Computed values

We ran rev-vdW-DF2 on the band of the N-H stretch of weakly hydrogen-bonded NH bonded to two Si (one mode per cell) at the reacting site after the step N-H* + SiMe3(NMe2) → N-SiMe3* + HNMe2 on NH₂/H-terminated Si(100)-(2×1) (one of each per dimer, all NH₂ on the same side of the dimer row) (cell area 1.2 nm²) (remark: the product may have lower forms) and found that its harmonic vibrational frequency is 3240 1/cm.

When the band of the bend of OH bonded to Si (mixed with the antisymmetric Si-O stretch of OH bonded to Si; the 3rd highest in wavenumber of 4 such; one mode per cell) at the reacting site before the step O-H* + HfCl4 → O-HfCl3* + HCl on amorphous SiO₂ slab bearing 4.1 OH per square nanometer of surface (cell area 1.5 nm²) is calculated with rev-vdW-DF2 (remark: such values missed their lab check in r2SCAN+rVV10; one small patch, and a learned potential made the glass), the harmonic vibrational frequency is 939 1/cm.